Computed values

* decomposition of surface-bound CH$_{3}$OH to surface-bound CH$_{2}$OH and H on Ru(10-15) with 8.9 coadsorbed O atoms per nm², in-plane cell area 1.35 nm²: rev-vdW-DF2 (remark: this method missed its lab check on clean surfaces' barriers; the layer rearranges into a higher form than its reference, and a lower one may exist; the search may have missed a lower arrangement of the layer) E$_{a}$ from the adsorbed reactant 0.95 eV, reverse barrier height, E$_{b}$,rev, from products at infinite separation on the surface 0.43 eV, difference in gas-referenced transition-state energy between the covered and clean surfaces (covered − clean) 0.46 eV
* amorphous In-Ga-Zn oxide (In:Ga:Zn = 1:4:1), Ga atom (bonded to 5 O at 1.89 to 2.08 Å), defect-free, quenched sample 6: LAK on r²SCAN geometries (remark: such values missed their lab check; a learned potential made the glass; the sign means little, as η is near 1) ⁷¹Ga NMR quadrupolar coupling parameter C_Q 10.4 MHz
* Ge(111), with one Cl on each top Ge atom, after adsorbing 7.2 O per nm², removal of one surface atom as GeCl(g), 1.25 nm² cell: HSE06//r²SCAN+rVV10 (remark: not checked against measurements; a rebuilt layer, which a real surface needn't reach; an upper bound) energy cost of removal at the easiest site found, with any ligands abstracted from the surface 4.83 eV
* alpha-quartz SiO2 [P3221], Ga on Si's site next to Ge on Si's site, charge +1, spin 1, about C1 symmetry, nucleus: Ge with 4 O at 1.70 to 1.83 Å, part of the defect, 1.83 Å from the atom with the most spin: PBEsol on HSE06 geometries (remark: not a gapped ground state in this method; the isotropic part lacks core polarization) a$_{iso}$(⁷³Ge) 6.19 MHz, ⁷³Ge axial hyperfine parameter b (defined by A∥ = a + 2b) 0.15 MHz
* diffusion of the pair of substitutional Mo and a vacancy on Si sites in bulk C54 TiSi2: DFT-PBEsol (remark: not checked against measurements) migration energy 1.30 eV
* alpha-Al$_{2}$O$_{3}$, bismuth at the aluminum position, charge +1, spin 1/2, about C3 symmetry, nucleus: O with 4 Al at 1.83 to 2.00 Å, 4.2 Å from the atom with the most spin, mean of 3 alike: r²SCAN on HSE06 geometries (remark: the sign means little, as η is near 1) ¹⁷O NQCC -2.01 MHz
* wurtzite AlN [P63mc], Be on Al's site next to Li on Al's site, charge -1, spin 1, about C1 symmetry, nucleus: Al with 4 N at 1.87 to 1.91 Å, 4.64 Å from the atom with the most spin: PBEsol on HSE06 geometries (remark: the isotropic part lacks core polarization) ²⁷Al Fermi contact coupling A$_{iso}$ -9.39 MHz, b(²⁷Al) = (A$_{∥}$ − A$_{iso}$)/2 0.39 MHz
* 4H-SiC, aluminum at the silicon position adjacent to oxygen at the carbon position, 4H polytype, charge 0, spin 1/2, on the hexagonal site of C and the quasi-cubic site of Si, about C1 symmetry, nucleus: Si with 3 C at 1.85 to 1.86 Å, with the most spin: r²SCAN on HSE06 geometries Voronoi atomic spin population ρ 0.461 electrons